TiAl (titanium monoaluminide) (P4/mmm), free-standing (111) nanofilm (thickness 1.16 nm), 5 atomic layers thick, transport along [1-10] at 300 K, indices refer to the four-atom unit cell / r2SCAN (remark: not checked against measurements; magnetic here, unlike the bulk, perhaps spuriously) / ballistic-limit G/W (chemical potential shift Δμ = -0.2 eV): 7.85 G₀/nm / ballistic-limit G/W (chemical potential shift Δμ = -0.1 eV): 7.40 G₀/nm / ballistic-limit G/W (chemical potential shift Δμ = +0.1 eV): 6.07 G₀/nm / ballistic-limit G/W (chemical potential shift Δμ = +0.2 eV): 6.36 G₀/nm